Calculated properties

When SiO2 (I-42d) (+2% uniaxial strain along [110]) is calculated with SCAN+rVV10, the strain energy is 0.743 meV atom⁻¹ and the uniaxial stress σ (positive in tension) is 1.024 GPa.